Calculated properties

PBEsol gives Si at the Σ13 (510)[001] symmetric tilt grain boundary in bcc W (1.3 solute atoms per nm²) (remark: the same calculation in r2SCAN missed its lab check) an impurity segregation energy at its preferred segregation site, relative to its preferred site in bulk tungsten (negative if bound) of -1.79 eV. RPBE gives Cl diffusion along the coincidence interface of W(001) with TiN(001) (domain-matched at 8:9 surface unit cells, 45° twist, TiN carrying strains of -0.2% and -0.2%) (remark: the same calculation in r2SCAN missed its lab check; an idealized interface) a solute segregation energy from the preferred site in bulk tungsten (negative for binding) of -3.74 eV.